Calculated properties

r²SCAN gives Ba2CaAu2 (P4/mbm) a G-modulus of 11.6 GPa, a modulus of elasticity in tension of 30.7 GPa, a Poisson's ratio (μ) of 0.33, a density of 6.84 g/cc, a modulus of hydrostatic compression of 29.3 GPa and a universal anisotropic index of 0.53.
r²SCAN gives Ca<sub>2</sub>Pt<sub>7</sub>Ga<sub>12</sub> intermetallic (P-6, no. 174) a G-modulus of 41.8 GPa, a modulus of elasticity in tension of 113 GPa, a Poisson's ratio (μ) of 0.35, a density of 10.6 g/cc, a modulus of hydrostatic compression of 123 GPa and a universal anisotropic index of 0.01.
r2SCAN+rVV10 predicts that thallium bromide (TlBr<sub>3</sub>) (C2/m, no. 12) has a G-modulus of 7.2 GPa, a modulus of elasticity in tension of 18.5 GPa, a Poisson's ratio (μ) of 0.29, a density of 5.72 g/cc, a modulus of hydrostatic compression of 14.0 GPa and a universal anisotropic index of 0.68.
r2SCAN+rVV10 gives Ni<sub>2</sub>S<sub>3</sub>Se (P-3m1, no. 164) a G-modulus of 31.4 GPa, a modulus of elasticity in tension of 80.4 GPa, a Poisson's ratio (μ) of 0.28, a density of 5.00 g/cc, a modulus of hydrostatic compression of 41.8 GPa and a universal anisotropic index of 5.3.
r²SCAN predicts that zirconium rhodium zinc silicide (ZrRh<sub>4</sub>Zn<sub>2</sub>Si) (P4/mmm, no. 123) has a G-modulus of 82.2 GPa, a modulus of elasticity in tension of 218 GPa, a Poisson's ratio (μ) of 0.33, a density of 9.79 g/cc, a modulus of hydrostatic compression of 209 GPa and a universal anisotropic index of 0.47.
Measurements on BiRhTe (pyrite type) find a density of 10.61 g/cm³ (298 K, X-ray density). r²SCAN gives bismuth rhodium telluride (BiRhTe) (P2<sub>1</sub>3, no. 198) a G-modulus of 59.6 GPa, a modulus of elasticity in tension of 150 GPa, a Poisson's ratio (μ) of 0.26, a density of 10.3 g/cc, a modulus of hydrostatic compression of 103 GPa and a universal anisotropic index of 0.20.
r2SCAN+rVV10 gives Sn5Sb4Se (I4/mmm) a G-modulus of 29.6 GPa, a modulus of elasticity in tension of 76.2 GPa, a Poisson's ratio (μ) of 0.29, a density of 6.87 g/cc, a modulus of hydrostatic compression of 60.0 GPa and a universal anisotropic index of 1.7.
r²SCAN gives Ba<sub>2</sub>SrZn intermetallic (P4/mmm, no. 123) a G-modulus of 9.4 GPa, a modulus of elasticity in tension of 23.1 GPa, a Poisson's ratio (μ) of 0.23, a density of 3.75 g/cc, a modulus of hydrostatic compression of 14.4 GPa and a universal anisotropic index of 0.19.